DFT results

- Ca3Y4Te9 (space group No. 166): r2SCAN cell volume per atom 34.7 Å3/atom
- NiCoO2F (space group No. 2): r2SCAN+rVV10 cell volume per atom 9.5 Å3/atom
- Mn3O4(OH)4 (space group No. 160): r2SCAN+U cell volume per atom 8.9 Å3/atom
- V2NiB6 (space group P6/mmm): r2SCAN cell volume per atom 7.8 Å3/atom
- KAg3S2 (space group C2/m): r2SCAN cell volume per atom 22.3 Å3/atom
- BaPd2P4 (space group No. 139): r2SCAN cell volume per atom 19.9 Å3/atom
- Li2Ag4O3 (space group C2/m): PBEsol cell volume per atom 13.1 Å3/atom
- CrVO5 (space group No. 85): r2SCAN+U cell volume per atom 12.2 Å3/atom